According to MACE-MPA-0 (machine-learned potential), the AlZr₂C(112̄0) surface (space group #166) (slab thickness = 9.9 Å) has a surface energy of 2.1 J/m2.